DFT results

asymmetric coincidence boundary in fcc Rh (Σ27, 35.4°, (1 -4 1)∥(-11 -4 5)) with an C interstitial, site ranked 16 of 129 by stability with a machine-learned interatomic potential (1 = most stable), 1.09 solute atoms/nm² by PBEsol (remark: not checked against measurements) -> segregation energy from its most stable site in bulk Rh (negative if bound) -0.64 eV